Computed values

Calculations on Rb2HgSe2 in I4/mmm, #139 with r2SCAN+rVV10 yield an enthalpy of formation of -0.97 eV/atom.